DFT results

HSE gives a Si dangling bond (backed by two O and one Si) with added CH3 near the interface of SiO2 on Si(001) (model 2) (0.9 angstroms inside the SiO2 (amorphous) from interface 1) (remark: one site in one model; shallow levels aren't counted; a lower structure may be missing; its depth differs with its charge) a charge state of lowest formation energy over the whole Si band gap of 0.00 e. HSE gives O_i near the interfaces of the HfO2/SiO2/Si(001) stack (0.9 Å into the amorphous HfO2 from interface 2, the first interface of SiO2 with HfO2, bonded to 1 Hf + 1 O + 1 Si at charge 0, bonded to 1 Hf + 2 Si at charge -2) (remark: one site in one model; shallow levels aren't counted; includes a wider rearrangement of the stack; the defect moves or rebonds away from this site; its depth differs with its charge) a charge state of lowest formation energy over the whole Si band gap of -2 e.